Simulation summary

formula  symmetry  system  method  remark  ΔE<sub>f</sub> [eV atom⁻¹]  experiment
SnSeTe  P1  -  DFT-LDA  doubtful: it includes the strain energy of another functional's geometry  -0.22  -
Cu<sub>3</sub>W<sub>13</sub>  Amm2  -  TM  doubtful: it includes the strain energy of another functional's geometry  0.27  -
Sr<sub>2</sub>MgTe<sub>3</sub>  P-3m1  P3m1-ordered, unlike-pair fraction 17%  r2SCAN meta-GGA  -  -1.64  -
V<sub>2</sub>Se<sub>3</sub>  R-3c  -  r2SCAN meta-GGA  -  -0.75  -
V5Mo  P-3m1  -  RPA@r2SCAN  -  -0.06  -
CaMgAu4  F-43m  -  r2SCAN meta-GGA  doubtful: it includes the strain energy of another functional's geometry  -0.49  -
TiNbSb  I4mm  -  DFT (PBEsol)  -  -0.38  -
Si<sub>4</sub>CSn<sub>3</sub>  Pmm2  -  PET-MAD-S 1.6 (machine-learned potential)  -  0.40  -
TiSn<sub>2</sub>S<sub>5</sub>Se  Cm  -  r2SCAN+rVV10  doubtful: it includes the strain energy of another functional's geometry  -0.83  -
MnGa<sub>2</sub>  P4/mmm  -  MACE-MPA-0 (machine-learned potential)  -  -0.22  -
Al<sub>2</sub>SnS  I-42d  -  DFT (PBEsol)  -  -0.27  -
CrVO4-type GaPO4  Cmcm  -  HSE06 hybrid DFT  doubtful: it includes the strain energy of another functional's geometry  -2.24  GaPO4 (trigonal, P3121): formation enthalpy = -1413 kJ/mol
LaAlPAs  Cm  -  PET-OMat-S+D3(BJ) (machine-learned potential)  -  -0.78  -
K<sub>3</sub>VTe<sub>4</sub>  I-43m  -  DFT-LDA  -  -0.68  -
CsGeF<sub>3</sub>  R3c  -  DFT-LDA  doubtful: it includes the strain energy of another functional's geometry  -2.61  -
CrPb  P2<sub>1</sub>3  -  MACE-MPA-0 (machine-learned potential)  not the ground state  0.66  -